{"compound": "Ti₃Ru", "space_group": "Immm", "method": "r2SCAN", "distance from Ti to its farthest first-shell neighbor [Å]": 3.325}
{"compound": "BiGaO₃", "space_group": "Cm", "system": "9 GPa", "method": "HSE06", "calculated electronic band gap [eV]": 3.08}